Calculated properties

formula	space group	theory	R at λ = 450 nm [%]	R at λ = 550 nm [%]	R at λ = 633 nm [%]	R at λ = 650 nm [%]
AuAgPdY	F-43m	r2SCAN meta-GGA	37	50	82	84